DFT results

| Formula | Case | Theory | Remark | max(Ej − Ei) over all states i and later states j of the reaction path, including the desorbed state [eV] |
|---|---|---|---|---|
| alpha-cristobalite SiO2 (101) surface, single silanol coverage 4.9 /nm² | reaction Ta-O-H* + Hf(NMe2)4 → Ta-O-Hf(NMe2)3* + HNMe2 (next cycle's ligand exchange; following O-H* + TaCl5 → O-TaCl4* + HCl and then O-TaCl4* + H2O → O-TaCl3(OH)* + HCl and then O-TaCl3(OH)* + H2O → O-TaCl2(OH)2* + HCl and then O-TaCl2(OH)2* + H2O → O-TaCl(OH)3* + HCl and then O-TaCl(OH)3* + H2O → O-Ta(OH)4* + HCl; the grafted Ta is bonded to one O and one OH of the surface), 1.63 nm² supercell | ωB97M-V//r²SCAN+rVV10 | r2SCAN+rVV10 missed its lab check on barriers; no saddle was found | 0.85 |